First-principles data

With optB86b-vdW, we obtain for a bilayer of α-In2Se3 (fourfold side down) on α-In2Se3 (fourfold side up) in AcBbA AbBcA stacking (-4% equibiaxial strain, bottom-up stacking notation, uppercase anions) (remark: not checked against measurements; a layer's own planes slip at some shifts, so it may keep its form only by symmetry; sensitive to the choice of valence shells) a ΔE relative to AcBbA BcCaB stacking of 80.05 meV per unit cell and a spacing of the atomic planes bounding the van der Waals gap of 3.770 angstrom.
With HSE06-D3(BJ)//r²SCAN+rVV10, we obtain for the reaction O-H* + Hf(NMe2)4 → O-Hf(NMe2)3* + HNMe2 (Hf(NMe2)4 = tetrakis(dimethylamido)hafnium) at a full inhibitor layer of butanethiol (bound by BuSH + OH* → C4H9S* + H2O; 2.7 per nm²), less one molecule per cell, on a-TiO₂ (4.1 OH/nm²) (surface cell area 1.46 nm²) (remark: not checked against measurements; one patch of a glass that a learned potential made) a reaction energy from the separated reactants to the adsorbed products of -2.68 eV and an E(separated products) − E(separated reactants) of -1.93 eV.
Calculations on wurtzite-phase BeO (σij = 0 for all components) with HSE06 hybrid DFT (remark: this method missed its lab check) yield a calculated energy gap of 9.65 eV.
Calculations on the 24 In atoms in amorphous InGaZnO₄ generated with a cooling rate of 270 K/ps (quenched structure 7, no defects) with r2SCAN meta-GGA (remark: such values missed their lab check, which had only other elements; a learned potential made the glass) yield an absolute indium-115 quadrupolar coupling C_Q averaged over all indium atoms of 206 MHz, a mean absolute ¹¹⁵In C_Q of the 9 InO5 sites of 229 MHz and a mean absolute ¹¹⁵In C_Q of the 13 InO6 sites of 191 MHz.
With DFT (PBEsol), we obtain for the band of the bend of OH bonded to two Hf (the highest in wavenumber of 4 such; one mode per cell) at the reacting site after the step O-H* + SiMe3(NMe2) → O-SiMe3* + HNMe2 on hydroxylated monoclinic HfO2(-111), with 2.3 terminal OH and 2.3 bridging OH per nm² (1.3 nm² cell) (remark: not checked against measurements; the product may have lower forms) an integrated IR absorption intensity per cell, polarised along the surface normal of 0.8 km/mol.
With HSE06 hybrid DFT, we obtain for an O vacancy near the interface of m-HfO₂(001) on a-SiO₂ (site with 1 Hf and 1 Si neighbors in amorphous SiO₂, 0.6 Å away from interface 2) (remark: one site in one model; this method missed its lab check) a spacing of the (q/q−1) and (q+1/q) charge transition levels, U_eff = ε(q/q−1) − ε(q+1/q), at q = 0 of 2.18 eV and a spacing of the (q/q−1) and (q+1/q) charge transition levels, U_eff = ε(q/q−1) − ε(q+1/q), at q = -1 of 0.53 eV.
Calculations on the reactant complex of the gas-phase reaction HfCp2Cl2 + Si(OH)(NH2)3 → Hf(OSi(NH2)3)Cp2Cl + HCl (singlet; second reactant: a molecular model of a silanol on nitride; surface modeled: silicon nitride) with ωB97X-D3(BJ) yield a d(H–Cl) for the bond formed by the reaction of 2.30 angstrom and a MBO of the H–Cl bond that forms in the reaction of 0.09.
Calculations on the reaction Si-O + HF → Si-F + H-O of one molecule with one Si-O bond in organosilicate glass (SiCOH) with CH3/Si = 1 (Si₂₂C₂₂O₃₃H₆₆ model) (at the product geometry following scission of a representative 1.63 Å bond in a 148° Si–O–Si linkage, attacked Si originally attached to 3 O and 1 C, leaving-group O to 2 Si) with r²SCAN+rVV10 (remark: the glass is a bond-switching model) yield a net charge on the attacked Si by Bader partitioning of 3.16 e, a net atomic charge of the leaving O from Bader analysis of -1.44 e, a Bader charge of the fluorine from the molecule of -0.86 e and an atoms-in-molecules (AIM) net charge of the transferred hydrogen of 0.62 e.